titanium tin selenide (TiSnSe4) (space group P2221, No. 17), superlattice, 2/2 stacking
functional: DFT-PBEsol
average distance d_avg from Ti to the 4 nearest atoms: 2.393 angstrom

TiSnSi2Ge4 (space group P2221, No. 17), superlattice, 2/2 stacking
functional: DFT-PBE
average distance d_avg from Ti to the 4 nearest atoms: 2.545 angstrom